crystal & space group & method & remark & net spin moment [Bohr magnetons per atom] \\
\hline
Rh2 W1 Zn1 & Fm$\bar{3}$m & GGA-PBEsol & - & 0.00 \\
Nb1 W1 & Cmmm & r²SCAN & - & 0.00 \\
In2(CN2)3 & R-3c & r2SCAN+rVV10 & - & 0.00 \\
m-Nb$_{12}$O$_{29}$ & - & HSE06 & the magnetic order is undecided & 0.04 \\
Cu2 Ga1 In1 S4 & I$\bar{4}$ & r2SCANh & - & 0.00 \\
ZnSc2S4 & Fd-3m & r2SCAN+rVV10 & - & 0.00 \\
Co3Ge2 & Pmma & r²SCAN & - & 0.53 \\
Ba2 In7 Zn1 & P4mm & r2SCAN+rVV10 & - & 0.00 \\